## Re2N (space group P63/mmc), neutral N interstitial, 24-atom cell, N-rich
MACE-MPA-0 (machine-learned potential) results
formation energy: 2.4 eV

## selenium disulfide (SeS2) (space group C2)
revPBE+D3(BJ) results
remark: doubtful: it relaxed to a cell whose proportions differ from the given one's by over 8%
bulk modulus: 26 GPa

## ordered Hg0.5Zn0.5Se0.5S0.5 (space group P3m1)
Stillinger-Weber (force field) results
volume: 24 Å³/atom

## Ge5SiP6 (space group Cm), 2D sheet, 1 layer
PBE+D3 results
ionization energy: 5.9 eV

## AuBi2, film, in (111) orientation,, about 8 Å thick, with Sb for the outermost Bi
DFT-PBEsol results
work function: 4.6 eV

## NbPS (space group Immm), (001) surface, 17.8 Å film
DFT-PBEsol results
work function: 5.1 eV

## vacancy-ordered double perovskite cesium hexabromostannate (space group Fm-3m)
DFT (LDA) results
volume: 32 Å³/atom

## GaSc2SbSeTe5 (space group Pm)
SevenNet-0 (machine-learned potential) results
volume: 32 Å³/atom

## ScSbSeTe2 (space group R3m), 2D sheet, 1 layer
PBE+D3(BJ) results
hole mass (harmonic mean over directions): 0.318 m_e

## CdZnSnO4 (space group Imma)
SevenNet-l3i5 (machine-learned potential) results
volume: 13 Å³/atom

## TiTaSi2 (space group P-6m2), Al substituting for Si, 1 in 18
DFT-r2SCAN results
lattice constant a: 2.928 Å
lattice constant c: 8.323 Å
mean distance from the doped site to its 12 nearest neighbours: 2.801 Å
change in volume per atom: 0.429 %

## In8O11N (space group P1), middle pair
DFT-r2SCAN results
net spin moment of the cell: 2 μB
largest spin moment on one atom: 0.676 μB

## TiTaGe2Si2 (space group C2), (100) surface, 8.5 Å film
DFT (LDA) results
work function: 4.5 eV

## A15 niobium-germanium
DFT-PBEsol results
lattice constant a: 5.103 Å
lab value: a = 5.177 Å (Cr3Si type, Nb-rich limit of homogeneity range)

## PdNiGe2 (space group Pmm2), (110) facet, 9.7 Å film
DFT (LDA) results
work function: 4.9 eV

## TaNb5N6 (space group P-62m)
MACE-MPA-0 (machine-learned potential) results
shear modulus (Hill average): 176.3 GPa
Young's modulus (Hill average): 462.0 GPa
elastic constant C11: 659.4 GPa
elastic constant C12: 278.1 GPa
elastic constant C13: 248.2 GPa
elastic constant C33: 798.4 GPa

## ordered ZrGe0.5Si0.5S (space group P-4m2), neutral V_Zr, 24-atom cell, from the pure elements
DFT-PBEsol results
formation energy: 4.5 eV

## TiSi3O8 (space group P3m1)
rigid-ion Morse (force field) results
volume: 18 Å³/atom

## C (space group Fd-3m), (111) surface, 6.2 Å film, hydrogen-capped
DFT-PBEsol results
surface energy relative to the bulk and H2 molecules: -0.919 J/m²

## W3GeSi5 (space group Fmm2), (010) surface, 13.8 Å film
DFT-PBE results
work function: 4.4 eV

## TaSiC2 (space group P3m1), In_Ta (site 1 of 4), 1 in 12
DFT-PBE results
remark: doubtful: the average over energy may be far from the value at the Fermi level itself, and can even change the other way
density of states within about 0.4 eV of the Fermi level: 0.202 states/eV per atom

## gallium antimonide-I, Ge_Sb, 1 in 16
PET-MAD-S 1.6 (machine-learned potential) results
substitution energy: 0.4 eV

## rock-salt barium selenide, (110) facet, 18.9 Å film
HSE06@PBE results
calculated band gap: 2.5 eV
lab value: bulk BaSe (Fm-3m): band gap = 3.7 eV

## 2H-tungsten disulfide (space group P63/mmc), F_S, under +2.4% of biaxial strain in the (0001) plane, 1 in 16
PBE+D3(BJ) results
substitution energy: 0.6 eV

## AgInBi (space group Imm2)
RPBE results
remark: doubtful: it includes the strain energy of another functional's geometry
formation energy: 0.1 eV/atom

## BiSbSeTe2 (space group R3m), 2D sheet, 1 layer
rev-vdW-DF2 results
remark: doubtful
ionization energy: 5.3 eV

## cesium fluorosilicate (Cs2SiF6) (space group Fm-3m), (110) facet, 6.3 Å film
DFT-r2SCAN results
mean distance to the nearest neighbour: 1.991 Å
distance between the film's outermost nuclei: 5.165 Å
shortest distance between two atoms: 1.679 Å

## ordered Al2Sn0.5Ge0.5SiO7 (space group Cm)
DFT-PBE results
volume: 11 Å³/atom

## La2TaSbO8 (space group Cm)
DFT-PBE results
mean electron effective mass: 1.41 m_e

## IrNi2Cu (space group Pmmm)
DFT-PBEsol results
density of states within about 0.2 eV of the Fermi level: 1.411 states/eV per atom
mean Fermi velocity: 2.042 10⁵ m/s

## GaAl2Sb3 (space group P3m1), (11-20) facet, 8.7 Å film
WC results
remark: doubtful: it includes the strain energy of another functional's geometry
surface energy: 0.6 J/m2

## Co, (111) film, about 10 Å thick
DFT (LDA) results
net magnetic moment: 1.6 μB/atom